DFT results

* monoclinic intermetallic Ba₄PtAg [#12]: HSE06 E_f -0.4 eV per atom
* Cd2GeSe4 [P1]: MACE-MPA-0 (machine-learned potential) E_f -0.4 eV per atom
* trigonal hafnium tantalum niobium sulfide Hf₂TaNbS₈ [#156]: r²SCAN (remark: doubtful: it includes the strain energy of another functional's geometry) E_f -1.5 eV per atom
* orthorhombic lead mercury tin sulfide PbHg₂SnS₄ [#47]: r²SCAN (remark: doubtful) E_f -0.3 eV per atom
* rhombohedral Au₂Ga₂S₃Se [#160]: rev-vdW-DF2 E_f -0.2 eV per atom
* tetragonal intermetallic NiIn₅ [#123]: HSE06 (remark: doubtful: it includes the strain energy of another functional's geometry) E_f 0.0 eV per atom
* rhombohedral intermetallic Ca₂VRh₃ [#166]: SevenNet-0 (machine-learned potential) E_f -0.4 eV per atom
* monoclinic Pb₂Sn₆Se₇S [#8]: MACE-MPA-0 (machine-learned potential) E_f -0.5 eV per atom
* tetragonal intermetallic V₂CrMo [#123]: PET-OMat-S (machine-learned potential) E_f -0.1 eV per atom
* tetragonal lanthanum iron tin nitride LaFeSnN [#129], in the ferromagnetic phase: r²SCAN E_f -0.6 eV per atom
* monoclinic calcium hafnium zirconium antimonide Ca₂HfZrSb₄ [#10]: PET-MAD-S 1.6 (machine-learned potential) E_f -0.9 eV per atom
* rhombohedral barium titanium ruthenium oxide Ba₄TiRu₃O₁₂ [#166]: PBEsol (remark: doubtful) E_f -2.3 eV per atom